Computed values

SevenNet-l3i5 (machine-learned potential) predicts that FeCuN [P4/nmm] (at 4 GPa) has a lowest ω_opt(Γ) (< 0 if imaginary) of 66.72 cm⁻¹. DD-RSH-CAM gives InSiS3 [P-31m] a calculated min. direct gap of 3.419 eV. SOGGA gives CaSn2As [P4/mmm] (remark: without LO-TO splitting) a top zone-centre optical mode of 193 cm⁻¹. DFT-HSE06 predicts that Ta8Co2SiGe [P422] has a density of electronic states g(E) within roughly 0.4 eV on either side of the Fermi level of 0.630 states/eV per atom, a Voigt–Reuss–Hill shear modulus of 105.2 GPa, a modulus of elasticity (Hill average) of 274.4 GPa, a highest zone-center phonon frequency of the computed cell of 443.3 cm⁻¹, a Poisson's ratio (Voigt–Reuss–Hill average) of 0.305 and a speed of sound (longitudinal, polycrystalline) of 5.067 km/s. DFT-HSE06 gives MgZrTeO6 [P312] (+1% biaxial strain in the (11-20) plane) (remark: without LO-TO splitting) a top zone-centre optical mode of 695 cm⁻¹. rSCAN gives AlRh2Si [P4/mmm] a calculated energy gap of 0.00 eV. DFT-PBEsol gives Ba2LaNbO6 [I4/m] (uniaxial strain ∥ [100]: +1.6%, transverse dimensions constant) (remark: without LO-TO splitting) a top zone-centre optical mode of 748 cm⁻¹. DFT-r2SCAN predicts that Zr3RuAl3Sn2 [P-62m] has an intrinsic resistivity at 300 K of 82.6 μΩ cm. HSEsol gives Ta2NbHfN4 [Pmm2] a volume of 10.8 Å^3/atom. DFT-PBEsol predicts that CsBeAs [P63/mmc] has a compression modulus of 39 GPa. DD-PBE0 predicts that YBiO2Se [Cmcm] has a calculated energy gap of 2.27 eV. vdW-DF3-opt1 predicts that MgPt2Sn [I4/mmm] has a density of electronic states g(E) within roughly 0.2 eV on either side of the Fermi level of 0.390 states/eV per atom and an average band velocity magnitude at E_F of 8.915 10⁵ m/s. DFT (LDA) gives VFe2Ga [Fm-3m] a density of electronic states g(E) within roughly 0.2 eV on either side of the Fermi level of 0.168 states/eV per atom and an average band velocity magnitude at E_F of 2.260 10⁵ m/s. DFT-r2SCAN gives MgGeN2 [P3m1] (-2% uniaxial strain along [0001]) a volume of 11.8 Å^3/atom. DFT-HSE06 predicts that HfZrW4 [F-43m] has a volume of 18.3 Å^3/atom. AM05 gives InSnF5 [Immm] (+1.5% biaxial strain in the (001) plane, other dimensions held) a total energy per atom referenced to zero strain of 2.784 meV atom⁻¹ and a ⟨σ_∥⟩ (tension positive) of 1.376 GPa.